According to DFT-r2SCAN, the Sr(In) defect in ordered In0.25Al0.75As (P-43m) (alloy with an ordered atomic arrangement) (remark: this charge state isn't settled) has a nearest-neighbour Sr–As distance, charge state +1 of 2.89 Å and an off-centre displacement of the Sr atom at charge +1 of 0.48 Å.